Q: What does r²SCAN give for LuYO2(O2) (space group Cm) (T = 600 K)?
A: The lattice thermal conductivity within one 100 nm grain (a) is 6.2 W/(m K), the lattice thermal conductivity within one 100 nm grain (b) is 5.6 W/(m K) and the lattice thermal conductivity within one 100 nm grain (c) is 3.8 W/(m K).

Q: What does r²SCAN give for MgTa2N4 (space group Cmcm)?
A: The strongest infrared line is 212 cm-1, the strongest infrared line's intensity is 4607 km/mol, the total infrared intensity is 19425 km/mol and the highest polar longitudinal frequency is 874 cm-1.

Task: estimate the HSE06 + spin-orbit coupling result for ordered In2Se0.5S2.5 (space group Pmmn).
Answer: undoped carriers of each sign (900 K) 1.7e+16 per cm³

Q: What does r²SCAN give for Lu6Ge4O17 (space group P2/c)?
A: The isochoric specific heat at 298 K is 0.316 J/(g K).

Task: estimate the r²SCAN result for PdAuF5 (space group P-1) (T = 300 K).
Answer: frequency below which heat is carried in 100 nm grains (50%) 51 cm-1 and frequency below which heat is carried in 100 nm grains (90%) 202 cm-1

Task: estimate the r²SCAN result for Mg3TeO6 (space group R-3) (at 300 K).
Answer: lattice thermal conductivity within one 100 nm grain (a) 5.7 W/(m K), lattice thermal conductivity within one 100 nm grain (b) 5.7 W/(m K) and lattice thermal conductivity within one 100 nm grain (c) 5.4 W/(m K)

Q: What does r²SCAN+U give for Mn3Ga2O8 (space group C2/m)?
A: The highest mode slope is 5.0 cm-1/GPa, the highest mode Gruneisen parameter is 0.74, the least Gruneisen parameter of modes from 50 cm-1 is -0.22 and the bulk modulus is 114 GPa.

Q: What does r²SCAN give for Na3As-type lithium phosphide (T = 300 K)?
A: The lattice thermal conductivity is 3.6 W/(m K), the isotopically pure lattice thermal conductivity is 3.6 W/(m K), the lattice thermal conductivity in 100 nm grains is 3.1 W/(m K), the lattice thermal diffusivity is 1.5 mm²/s, the isochoric heat capacity is 2.34 MJ/(m³ K) and the heat capacity weighted anharmonic linewidth percent of frequency is 5.6.